Calculated properties

[transition-state theory on rev-vdW-DF2//r²SCAN+rVV10 (no better than guessing on published processes)] bare Ru(0001) as against amorphous HfO₂ with 6.7 × 10¹⁴ OH/cm², initial uptake of bis(ethylcyclopentadienyl)ruthenium after the inhibitor acetylacetone (enol) (100 Pa; a full layer wherever it stays), precursor at 10 Pa (remark: this method missed its lab check on sticking probabilities; first steps on ideal surfaces, not a film's selectivity; one patch of a glass that a learned potential made; this approach missed its lab check on selectivity; uptake on HfO2 is rough; uptake on Ru(0001) is rough): log10 of the uptake rate on Ru(0001) over that on HfO2 (150 °C) = 42.3, log10 of the uptake rate on Ru(0001) over that on HfO2 (250 °C) = 34.3